[SevenNet-0 (machine-learned potential)] HfSc2TiZr4 [P4/mmm], neutral interstitial He atom, relative to the pure elements, supercell of 32 atoms: E_form = -1.15 eV
[r²SCAN] GaIn2Te3 [P-3m1], neutral In vacancy, relative to the pure elements, supercell of 24 atoms (remark: doubtful): E_form = 0.32 eV
[GGA-PBEsol] Pt6AuSn [P4/mmm], neutral Pt vacancy (next to 2 Au, 8 Pt and 2 Sn), 32-atom cell, from the pure elements: E_form = 0.81 eV
[vdW-DF3-opt2] Hg2Zn2S3Se [Cm], neutral S interstitial, 32-atom cell, from the pure elements (remark: doubtful: it includes the strain energy of another functional's geometry): E_form = 1.31 eV
[PET-OMat-S (machine-learned potential)] CoPdZr4 [P4/mcc], neutral Pd vacancy, relative to the pure elements, supercell of 24 atoms: E_form = 2.58 eV
[rev-vdW-DF2] AlMgPt6 [P4/mmm], neutral Mg on the Pt site (next to 4 Al and 8 Pt), relative to the pure elements, supercell of 32 atoms (remark: doubtful: it includes the strain energy of another functional's geometry): E_form = -0.62 eV
[LDA] cobaltic chloride (CoCl3), neutral Cl vacancy in a sheet, Cl-rich environment, 32 atoms per supercell (remark: doubtful): E_form = 2.77 eV
[PET-OMat-S (machine-learned potential)] MnSiY [Pnma], neutral Y on the Mn site, relative to the pure elements, supercell of 24 atoms: E_form = 0.92 eV